Computed values

Q: What does r2SCAN meta-GGA give for Zr7Zn (space group Fm-3m)?
A: The average volume of zirconium atoms by Bader partitioning is 22.1 Å³ and the average volume of zinc atoms by Bader partitioning is 22.7 Å³.

Q: What does r2SCAN meta-GGA give for Zr4AlC2S (space group P-6m2)?
A: The ε2^inter(0.5 eV) is 43, the ε2^inter(0.75 eV) is 35, the ε2^inter(1 eV) is 28, the ε2^inter(1.25 eV) is 24, the ε2^inter(1.5 eV) is 22 and the ε2^inter(2 eV) is 14.

Task: estimate the r²SCAN+rVV10 result for Ba2Sb2O2Se3 (space group C2/m).
Answer: absolute value of the nuclear quadrupole coupling constant of antimony 313 MHz, highest Sb NQR frequency 93.9 MHz, O-site Vzz 8.70 ×10²¹ V/m², EFG asymmetry parameter η at the O site 0.07, absolute value of the nuclear quadrupole coupling constant of oxygen 5.38 MHz and highest O NQR frequency 1.61 MHz

Task: estimate the r2SCAN meta-GGA result for Sc8MgC4 (space group C2/m).
Answer: worst-axis resistivity scaling figure of merit ρ0 × λ 63.8 ×10⁻¹⁶ Ω m² and spin polarization of the current 28 %

Task: estimate the r²SCAN shifted to the HSE06 gap result for K2MgBeAs2 (space group Ibam).
Answer: n (E ∥ a, λ = 589 nm) 3.08, refractive index along the b axis at 589 nm 2.85 and n (E ∥ c, λ = 589 nm) 3.08

Q: What does r²SCAN+rVV10 give for TlThBr5 (space group Immm)?
A: The number of electrons in occupied 4p states per Br atom is 5.3 and the centroid of the occupied Br 4p PDOS (E_VBM = 0) is -1.42 eV.

Q: What does r²SCAN+rVV10 give for Li2BaGeTe3S (space group Cm)?
A: The hole mass 13° off the c-axis is 1.8 mₑ and the hole mass mh (⊥ to that direction) is 0.54 mₑ.

Q: What does r2SCAN meta-GGA give for SrYAgF6 (space group P-31c)?
A: The calculated band gap is 3.65 eV.

Task: estimate the r2SCAN meta-GGA result for A15 Ta3Ge (space group Pm-3n).
Answer: real part of the dielectric function at 633 nm 4.1 and imaginary dielectric function ε2(633 nm) 30

Task: estimate the r2SCAN meta-GGA result for L21 Ni2MnGe.
Answer: formation energy per atom -0.29 eV atom⁻¹

Q: What does r2SCAN meta-GGA give for Ca2Ag3Zn4In (space group P-4m2)?
A: The unscreened Drude plasma energy is 5.71 eV, the minimum unscreened plasma energy over polarizations is 3.99 eV, the lowest volume plasmon energy Ep is 10.31 eV, the plasmonic quality factor −ε1/ε2 at 633 nm is 2.3, the solar absorptance αs (opaque) is 20 % and the luminous transmittance of a 10 nm thick film is 40 %.

Q: What does r²SCAN+rVV10 give for C9H10N4S2 (space group P-1)?
A: The formation energy per atom is 0.00 eV atom⁻¹.

Q: What does r²SCAN+U give for Mg5VO6 (space group C2/m)?
A: The conduction-band effective mass at 34° from the c axis is 0.38 mₑ, the electron effective mass at 34° from the normal to the bc plane is 0.38 mₑ and the electron effective mass me* along the b direction is 0.38 mₑ.

Q: What does r²SCAN with spin–orbit coupling give for Ba4AsCl5 (space group Immm)?
A: The energy separation of the spin-split valence bands is 0.00 meV, the valence-band spin-splitting constant is 0.00 eV Å, the conduction-band spin splitting is 0.00 meV and the spin-splitting parameter α of the conduction band is 0.00 eV Å.

Q: What does r2SCAN meta-GGA give for Hf8C3N4 (space group C2/m)?
A: The Hf 5d partial density of states at the Fermi level per eV per Hf atom is 0.26, the C 2p partial density of states at the Fermi level per eV per C atom is 0.086 and the N 2p partial density of states at the Fermi level per eV per N atom is 0.060.

Task: estimate the HSE06 hybrid DFT result for ordered Ga0.5Al0.5F3 (space group R-3).
Answer: calculated lowest direct bandgap 8.93 eV and calculated band gap including spin-orbit coupling 8.92 eV